Simulation summary

When CeRhAl4Si2 in P4/mmm is calculated with r2SCAN meta-GGA, the minimum Si–Si interatomic distance is 2.29 angstrom, the distance between the nearest rhodium and aluminum atoms is 2.50 angstrom and the distance between the nearest cerium and silicon atoms is 3.20 angstrom.